First-principles data

Formula; Case; Functional; Remark; ¹H Fermi contact hyperfine coupling [MHz]; ¹H hyperfine interaction along the principal axis of weakest coupling [MHz]; Principal ¹H hyperfine coupling constant of intermediate magnitude [MHz]; Largest-magnitude principal value of the ¹H hyperfine tensor [MHz]
amorphous InGaZnO4 (cooled at 3 K/ps); "H atom (neighbours Zn at 1.74 Å (which has 4 O), In at 2.45 Å (5 O); nearest O at 2.28 and 2.50 Å) with the most spin in its sphere at interstitial H (charge 0; as H on metal; nearest metals Zn at 1.7 Å, In at 2.4 Å, Ga at 2.5 Å, Ga at 2.6 Å and In at 3.0 Å)"; DFT-r2SCAN; "a learned potential made the glass; this form is never the stable one in HSE06"; 966; 965; 965; 968